First-principles data

r2SCAN+rVV10 predicts that (NH₄)₂Si(NH₃)S₃·2NH₃ (space group No. 2) has an E(VB) − E(VB−1) of 0.00 eV.

HSE06 gives TiV2Te6 (space group P-1) a calculated electronic band gap of 0.00 eV.

r2SCAN gives wurtzstannite Cu₂HgGeS₄ an average Bader volume of Cu of 13.9 Å³, an average Bader volume of Hg of 23.6 Å³, an average Bader volume of Ge of 13.4 Å³ and an average Bader volume of S of 23.6 Å³.

r2SCAN predicts that Y₂PtZn (space group No. 225) has an Y 4d partial density of states at the Fermi level per eV per Y atom of 0.50, a Pt 5d partial density of states at the Fermi level per eV per Pt atom of 0.18 and a Zn 3d partial density of states at the Fermi level per eV per Zn atom of 0.008.

r2SCAN gives Ti₃RhIrIn₃ (space group No. 174) an elastic modulus c11 of 241 GPa, an elastic modulus c12 of 115 GPa, an elastic modulus c13 of 84.7 GPa, an elastic modulus c33 of 233 GPa and an elastic modulus c44 of 70.3 GPa.

r2SCAN predicts that Sr5Zn (space group C2/m) has a cell volume per atom of 47.4 Å³/atom.

r2SCAN predicts that Y₂Pt₇Ga₁₂ (space group No. 174) has an electron occupation of the 4p subshell per gallium atom of 2.2 and a DOS-weighted average of E − EF over occupied Ga 4p states of -4.41 eV.

r2SCAN predicts that Ta₃GaC₂ (space group No. 194) (remark: metallic, and in good metals electrons carry most of the heat) has a B/G ratio of 1.52, a longitudinal sound velocity of 5.83 km/s, a transverse speed of sound of 3.45 km/s, an average speed of sound of 3.82 km/s, a Debye temperature TD of 483 K and a minimum lattice thermal conductivity κ_min of 1.3 W/(m K).

r2SCAN+U predicts that PbMn₂OsO₈ (space group No. 65) has a formation energy from the elements of -1.49 eV per atom.

r2SCAN+rVV10 predicts that C₉H₁₀N₂S (space group No. 2) has an electron effective mass mn* (density of states) of 3.8 m0, an effective density of states for electrons at room temperature of 1.9e+20 per cm³, a splitting between the lowest and second-lowest conduction bands of 0.20 eV, a hole eff. mass of 11 m0, a m*_DOS,h of 12 m0 and an effective valence band density of states (300 K) of 1e+21 per cm³.

r2SCAN+rVV10 gives Ca₃Y₄Te₈ (space group No. 12) an average Ca Bader charge of 1.43 e, an average Y Bader charge of 1.77 e and an average Te Bader charge of -1.42 e.

r2SCAN gives Ca₂Ni₄SnGe₃ (space group No. 115) an EFG Vzz (Ca) of 0.88 ×10²¹ V/m², a ηQ(Ca) of 0.28, an abs(CQ) for Ca of 0.870 MHz, a highest zero-field quadrupole resonance frequency of the Ca nuclei of 0.185 MHz, an EFG Vzz (Sn) of -16.6 ×10²¹ V/m² and a ηQ(Sn) of 0.00.